Calculated properties

1. Si2Cl6 adsorbed on hydroxylated hexagonal La2O3(0001) with 10.0 OH per nm², coverage 0.83 × 10¹⁴ cm⁻², molecular state: r2SCAN+rVV10 (remark: one of several forms of this termination; the surface is metastable, as it has a lower form; at best metastable, as a reacted form is lower in r2SCAN+rVV10; a bond of the surface opens) adsorption-induced deformation energy of the surface 2.56 eV, adsorbate deformation energy 3.45 eV, adsorbate-surface interaction energy E_int at the adsorbed geometry -8.66 eV, adsorption energy contribution from nonlocal vdW correlation -0.61 eV
2. otherwise hydrogen-covered (000-1) face of 4H-SiC with bilayer steps, reaction Br* + H* → HBr(g) (recombinative desorption) at an atom of a step's edge and the lower terrace's nearest (Si-Br and C-H), 2.62 nm² slab cell: rev-vdW-DF2//r2SCAN+rVV10 (remark: r2SCAN+rVV10 missed its lab check on barriers; a spin crossing wasn't calculated; other bonds change too) barrier for the back reaction of the adsorbed products 0.22 eV, overall kinetic barrier for reaction and desorption (largest cumulative climb between any state and a later one) 4.43 eV
3. zincite (ZnO), zinc–oxygen divacancy (V(Zn)–V(O)), charge +2, spin 1, about Cs symmetry, nucleus: O with 4 Zn at 1.95 to 1.98 Å, 3.04 Å from the atom with the most spin, mean of 2 alike, the lower in isotropic coupling's size of 2 such: r2SCAN on HSE06 geometries quadrupolar coupling constant χ of oxygen-17 -0.67 MHz, Voronoi spin population of the atom 0.040 electrons
4. dissociation of IrO(acac)* into Ir(acac)* and O* on Ir(211), acac: acetylacetonate: r2SCAN+rVV10//rev-vdW-DF2 (remark: this method puts whole depositions too far uphill) energy of reaction with all species adsorbed separately -0.45 eV
5. the reaction CH3C(CH)CHC(CH2)CH2* → CH3C(C)CHC(CH2)CH2* + H* on Ru(10-15): harmonic transition-state theory on rev-vdW-DF2 (remark: this method missed its lab check on barriers) log10 k_f(200 °C) in s⁻¹ 12.8, log10 k_f(300 °C) in s⁻¹ 12.9, log10 k_f(400 °C) in s⁻¹ 13.0, log10(k_rev/s⁻¹) at 300 °C, per site at unit coverages 5.8
6. the gas-phase dissociation 2-C5F8 → CF3CF2CCCF2 + F, parent molecule: octafluoro-2-pentyne: PBE0-D3(BJ)//ωB97X-D3(BJ) (remark: not checked against measurements) bond cleavage energy at 0 K 4.61 eV
7. diamond cubic Si, Al-vacancy complex (V(Si)–Al(Si)), N↑ − N↓ equivalent to 1 μB at q = 0 and 2 μB at q = -1: HSE (remark: the spin is unsure) E(0/−) - E_VBM 0.40 eV, E_CBM - E(0/−) 0.74 eV
8. Mo(110) with half a monolayer of O adsorbed at three-fold hollows in a (2×1) pattern, O atom (in O4Ru; bonded to Ru) of reacted RuO4 (split into O3Ru (on Mo) and O (on Mo)), at a coverage of 0.89/nm²: RPBE ΔSCF on r2SCAN+rVV10 geometries (remark: not checked against measurements; other products may be lower) O 1s binding energy shift relative to O bonded to Ru in gas-phase RuO4 (work function of the adsorbate-free surface added) -4.74 eV
9. a Si dangling bond (backed by two O and one Si) near the interface of SiO2 on Si0.75Ge0.25(110) strained to Si, 1.4 Å into the amorphous SiO2 from interface 1, total charge -1, reaction: Si-H + H in a bond of the channel → bare Si + H2: HISS (remark: one path at one site in one model; the bonds that change differ from those named; the same calculation in HSE06 missed its lab check) energy of the initial state relative to the neutral dangling bond alone, H2 in the gas and an electron at the conduction edge of Si0.75Ge0.25 -0.73 eV, energy of the transition state relative to the neutral dangling bond alone, H2 in the gas and an electron at the conduction edge of Si0.75Ge0.25 1.69 eV
10. isolated neutral Si–Zr diatomic system, lowest state found, E(AB) − E(A) − E(B): scalar-relativistic CCSD(T) (remark: not checked against measurements) interatomic potential at 0.6 Å 622.9 eV, interatomic potential at 0.7 Å 381.1 eV, interatomic potential at 0.8 Å 249.5 eV, interatomic potential at 0.9 Å 167.6 eV, interatomic potential at 1 Å 110.5 eV, interatomic potential at 1.1 Å 71.98 eV
11. In-Ga-O in the amorphous phase (In:Ga at. ratio 1:1), In atom (neighbours O at 2.04, 2.05, 2.11 and 2.14 Å; nearest metal Ga at 3.37 Å; 4.79 Å from the defect) at an O vacancy (charge +1; the missing O was bonded to 3 Ga; nearest metals Ga at 1.9 Å, Ga at 2.2 Å, Ga at 2.2 Å, Ga at 3.3 Å and In at 3.3 Å): LAK on r2SCAN geometries (remark: a learned potential made the glass; it may ionize in a larger cell; this form is never the stable one in HSE06) local s spin magnetization inside the PAW sphere 0.005 electrons, l = 1 projected spin population in the atom's PAW augmentation sphere 0.002 electrons, local d spin magnetization in the PAW sphere 0.001 electrons
12. gas-phase dissociation B(SiMe3)Cl2⁺ → BCl2 + SiMe3⁺: ωB97M-V//ωB97X-D3(BJ) (remark: not checked against measurements) ΔE of dissociation at 0 K 1.19 eV
13. AlMe2Cl adsorbed on hydroxylated monoclinic HfO2(-111), with 2.3 terminal OH, 2.3 bridging OH and 2.3 H2O per nm², coverage 0.76 × 10¹⁴ cm⁻², molecular state: r2SCAN+rVV10 (remark: not checked against measurements; counts from the monomer, though the vapour can be largely dimers; a bond of the surface opens) adsorption energy E_ads (negative = exothermic) -2.26 eV
14. SiClCH3* → CH3* + SiCl* reaction on nickel-terminated δ-Ni2Si(100) (axes b < a < c): r2SCAN+rVV10//rev-vdW-DF2 (remark: the same calculation in rev-vdW-DF2 missed its lab check) activation barrier relative to the adsorbed reactant 0.85 eV
15. the reaction CH3C(O)CCCH2* → CH3CCCCH2* + O* on Ru/Si-terminated CsCl-type RuSi(110): rev-vdW-DF2 d_TS(C-O), breaking bond 2.06 Å, abs(ν_imag) at the TS, rigid slab 315 cm-1, q_Bader(ads) at the TS -2.07 e, ΔZPE‡ (forward) -0.08 eV
16. gas-phase reaction SeH(vinyl) → Se + C2H4: CCSD(T)//PBE0-D3(BJ) (remark: not checked against measurements; the products need a change of spin) enthalpy of activation, ΔH‡, at T = 298 K for one step 175.9 kJ mol⁻¹